r²SCAN predicts that SrAl2PbO6 (I-42m) (remark: doubtful: the gap is so narrow that the bands may be inverted) has an electron effective mass m* of 0.28 m_e.
PBEsol predicts that Ga3PAs2 (P63mc) (+1.6% biaxial strain in the (10-10) plane) has an electron effective mass m* of 0.04 m_e.
r²SCAN+SOC gives AlSb (under biaxial strain of +3% in the (111) plane) an electron effective mass m* of 0.17 m_e. As measured, unstrained AlSb (zincblende, F-43m) has an electron mass of 0.39 m_e (X minimum).
r²SCAN predicts that rocksalt CsI (under biaxial strain of -1.5% in the (001) plane) has an electron effective mass m* of 0.35 m_e. In the lab, unstrained CsI (CsCl type, Pm-3m) shows an electron mass of 0.96 m_e (polaron mass).
mBJ gives Ag2MgHgAs2S6 (P1) (uniaxially strained by -1.5% along [100]) an electron effective mass m* of 0.67 m_e.
r²SCAN+rVV10 predicts that Re2O4Cl5 (P1) (+0.75% biaxial strain in the (001) plane) (remark: doubtful) has an electron effective mass m* of 4.35 m_e.
r²SCAN predicts that Li2TaAsO6 (R3) has an electron effective mass m* of 0.73 m_e.
r²SCAN+rVV10 predicts that Sr4Al2TaNbO12 (I4/mmm) (remark: doubtful) has an electron effective mass m* of 0.44 m_e.
PBE gives Zn3InAlO6 (R3m) (+1.5% uniaxial strain along [11-20]) an electron effective mass m* of 0.23 m_e.
WC predicts that cubic BaTiO3 (Pm-3m) (uniaxially strained by +1.5% along [001]) has an electron effective mass m* of 0.58 m_e. Experiment gives unstrained BaTiO3 (P4mm) an electron mass of 6.5 m_e.
PBEsol+D3(BJ) gives alpha-LiGaO2 an electron effective mass m* of 0.40 m_e.
LDA gives α-AlH3 (uniaxially strained by -2% along [0001]) an electron effective mass m* of 0.32 m_e.
PBE+D3(BJ) gives SeS2 (C2) (under 4 GPa pressure) (remark: doubtful) an electron effective mass m* of 0.19 m_e.
PBE predicts that InGa2N3 (I-4m2) (uniaxially strained by -1% along [001]) has an electron effective mass m* of 0.07 m_e.
PBE predicts that brookite TiO2 (Pbca) (+1.5% uniaxial strain along [010]) has an electron effective mass m* of 1.62 m_e. In the lab, unstrained TiO2 (anatase, I41/amd) shows an electron mass of 1 m_e (single crystal).
PBE+D3(BJ) gives WMoS4 (C2/m) (at 3 GPa) (remark: doubtful) an electron effective mass m* of 0.51 m_e.
r²SCAN predicts that In4PAs3 (I-42m) has an electron effective mass m* of 0.02 m_e.
LDA gives Al3P2As (P3m1) an electron effective mass m* of 0.32 m_e.
PBEsol predicts that SnGe3O8 (P2) (uniaxially strained by +2% along [001]) has an electron effective mass m* of 0.19 m_e.
PBE+D4 predicts that InGa2AlO6 (Cm) (+1.6% biaxial strain in the (001) plane) has an electron effective mass m* of 0.22 m_e.
PBEsol gives ferroelectric orthorhombic HfO2 an electron effective mass m* of 1.95 m_e.
r²SCAN gives palmierite-type Sr3V2O8 (ε = +2.4% along [0001], all other strain components zero) an electron effective mass m* of 2.21 m_e.
PBEsol gives GeZrO3 (Amm2) an electron effective mass m* of 0.54 m_e.
PBE predicts that a sheet of Zr3TiS8 (in the HfZr3S8 lattice) has an electron effective mass m* of 0.59 m_e.